[r2SCAN+U] CaMnGeO4 [Pnma]: Ge–O nearest-neighbor distance = 1.74 Å, Mn–O nearest-neighbor distance = 2.20 Å, Ca–O nearest-neighbor distance = 2.31 Å
[r²SCAN] Sr6Bi2Al12O27 [R3]: energy separation between the two highest valence bands = 0.34 eV